| Crystal | Space group | Theory | Remark | Formation energy [eV per atom] |
|---|---|---|---|---|
| CdSn2O3 | P4mm | MACE-MPA-0 (machine-learned potential) | doubtful: it includes the strain energy of another functional's geometry | -1.21 |
| TiV5Cr2 | I4/mmm | HSE06 | doubtful: it includes the strain energy of another functional's geometry | 0.33 |
| InZr4SiC2 | P-6m2, hexagonal | r2SCAN-L | - | -0.80 |
| ScCuS2 | P-4m2, tetragonal | vdW-DF2 | - | -1.46 |
| YGeNO2 | Imma, orthorhombic | LDA | doubtful: it includes the strain energy of another functional's geometry | -2.17 |
| MgMnF6 | P312 | PBEsol | - | -2.79 |
| WFe5Si4 | P4/mmm, tetragonal | PET-OMat-S (machine-learned potential) | - | -0.40 |
| PtCaBa | P4/nmm, tetragonal | HSE06 | doubtful: it includes the strain energy of another functional's geometry | -0.68 |
| Fe3PtSi4 | R3 | rMS-RPBEl | doubtful: it includes the strain energy of another functional's geometry | -0.47 |
| Sn3SbO4F3 | R3, rhombohedral | LDA | doubtful: it includes the strain energy of another functional's geometry | -1.89 |
| CdZnCe | P63/mmc, hexagonal | SevenNet-l3i5 (machine-learned potential) | - | -0.26 |
| PbLa3N2 | I4/mmm, tetragonal | PBEsol | - | -1.13 |